Simulation summary

dissociative electron capture by gaseous SnFBr to give SnF + Br⁻ by PBE0-D3(BJ)//ωB97X-D3(BJ) (remark: not checked against measurements) → 0 K thermochemical limit for the reaction 0.23 eV
gas-phase dissociative electron attachment e⁻ + SiF(OEt) → Si(OEt)⁻ + F by ωB97M-V//ωB97X-D3(BJ) (remark: not checked against measurements) → 0 K thermochemical limit for the reaction 6.23 eV
gas-phase dissociative ionization e⁻ + InMe2(OPh) → InMe2 + OPh⁺ + 2 e⁻ by B2GP-PLYP-D3(BJ)//ωB97X-D3(BJ) (remark: not checked against measurements) → 0 K thermochemical limit for the reaction 11.49 eV
gas-phase dissociative electron attachment e⁻ + AlCpH2 → AlH2⁻ + Cp by B2GP-PLYP-D3(BJ)//ωB97X-D3(BJ) (remark: not checked against measurements) → 0 K thermochemical limit for the reaction 2.45 eV
gas-phase dissociative ionization e⁻ + (CH2SiCl2)2 → C2H3Cl4Si2⁺ (SMILES Cl[Si]1(Cl)[CH][Si](Cl)(Cl)C1) (rearranged) + H + 2 e⁻, parent molecule: 1,1,3,3-tetrachloro-1,3-disilacyclobutane by r²SCAN-D4//ωB97X-D3(BJ) (remark: not checked against measurements) → 0 K thermochemical limit for the reaction 12.59 eV
the gas-phase dissociative ionization e⁻ + MgCpH → MgCp + H⁺ + 2 e⁻ by PBE0-D3(BJ)//ωB97X-D3(BJ) (remark: not checked against measurements) → 0 K thermochemical limit for the reaction 16.48 eV
gas-phase reaction e + SeI3 → SeI2 + I⁺ + 2e by B2GP-PLYP-D3(BJ)//ωB97X-D3(BJ) (remark: not checked against measurements) → 0 K thermochemical limit for the reaction 10.66 eV
gas-phase dissociative ionization e⁻ + BBr3(SMe2) → BBr2(SMe2)⁺ + Br + 2 e⁻ by CCSD(T)//ωB97X-D3(BJ) (remark: not checked against measurements) → 0 K thermochemical limit for the reaction 9.59 eV